Q: What does rev-vdW-DF2//r2SCAN+rVV10 give for the reaction HfCl4 → HfCl3* + Cl* at a full inhibitor layer of p-toluidine (bound by toluidine → C7H8N* + ½ H2; 4.0 per nm²) on bare Cu(111) slab (1.48 nm² surface unit cell) (remark: not checked against measurements; the inhibitors move aside, over an unknown barrier; the top may be a constrained point on the way into the layer)?
A: The apparent barrier (transition state vs. separated reactants) is 0.87 eV and the transition-state destabilization by the inhibitor (positive if raised), inhibited minus uninhibited surface at their respective best sites is 1.51 eV.

Q: What does HSE06-D3(BJ)//r2SCAN+rVV10 give for the reaction O-H* + Hf(NMe2)4 → O-Hf(NMe2)3* + HNMe2 (Hf(NMe2)4 = tetrakis(dimethylamido)hafnium) at a full inhibitor layer of (dimethylamino)dimethyl(octyl)silane (bound by SiMe2(nOct)(NMe2) + H* → SiC10H23* + C2H7N; 2.8 per nm²) on amorphous SiO2 with 4.1 OH per nm² (1.45 nm² cell) (remark: not checked against measurements; a higher saddle may lie on the way; an unconfirmed saddle; one patch of a glass that a learned potential made; the slab has a lower form)?
A: The apparent barrier (transition state vs. separated reactants) is 1.99 eV and the surface reaction barrier starting from the adsorbed state is 2.99 eV.

Q: What does HSE06-D3(BJ)//r2SCAN+rVV10 give for the reaction O-H* + Hf(NMe2)4 → O-Hf(NMe2)3* + HNMe2 (Hf(NMe2)4 = tetrakis(dimethylamido)hafnium) at a full inhibitor layer of 1,2-ethanedithiol (bound by ethanedithiol + OH* → C2H5S2* + H2O; 3.3 per nm²), less one molecule per cell, on a-HfO2 (6.7 OH/nm²) (1.19 nm² surface unit cell) (remark: not checked against measurements; from a constrained structure, not a true saddle; one patch of a glass that a learned potential made)?
A: The apparent barrier (transition state vs. separated reactants) is -1.59 eV and the transition-state destabilization by the inhibitor (positive if raised), inhibited minus uninhibited surface at their respective best sites is 0.46 eV.

Task: estimate the optB88-vdW//r2SCAN+rVV10 result for the reaction [C4H9S]* + TiBr4 → Br* + [C4H9S]TiBr3 at a full inhibitor layer of butanethiol (bound by BuSH → C4H9S* + ½ H2; 5.7 per nm²) on bare Ru(0001) (1.57 nm² cell) (remark: not checked against measurements; from a constrained structure, not a true saddle; the top may be a constrained point on the way into the layer).
Answer: apparent barrier (transition state vs. separated reactants) 2.31 eV

Q: What does r2SCAN+rVV10 give for the reaction [CH3O3S]* + MoCl5 → Cl* + [CH3O3S]MoCl4* at a full inhibitor layer of methanesulfonic acid (bound by MeSO3H → CH3SO3* + ½ H2; 5.6 per nm²), less one molecule per cell, on pristine TiN(100) (1.78 nm² surface unit cell) (remark: not checked against measurements; from a constrained structure, not a true saddle)?
A: The apparent barrier (transition state vs. separated reactants) is 2.52 eV.

Q: What does r2SCAN+rVV10 give for the reaction [C2H3O2]* + WF6 → F* + [C2H3O2]WF5* at a full inhibitor layer of acetic acid (bound by AcOH → C2H3O2* + ½ H2; 7.4 per nm²), less one molecule per cell, on bare W(110) slab (1.48 nm² surface unit cell) (remark: not checked against measurements; a higher saddle may lie on the way; an unconfirmed saddle)?
A: The apparent barrier (transition state vs. separated reactants) is 1.55 eV.

Task: estimate the rev-vdW-DF2//r2SCAN+rVV10 result for the reaction InCp → C5H4In* + H* (by C-H scission; InCp = (cyclopentadienyl)indium) at a full inhibitor layer of aniline (bound by aniline → C6H6N* + ½ H2; 2.6 per nm²) on bare Mo(110) slab (1.54 nm² surface unit cell) (remark: not checked against measurements; an unconfirmed saddle; the inhibitors move aside, over an unknown barrier).
Answer: apparent barrier (transition state vs. separated reactants) 1.64 eV, surface reaction barrier starting from the adsorbed state 2.13 eV and transition-state destabilization by the inhibitor (positive if raised), inhibited minus uninhibited surface at their respective best sites 3.64 eV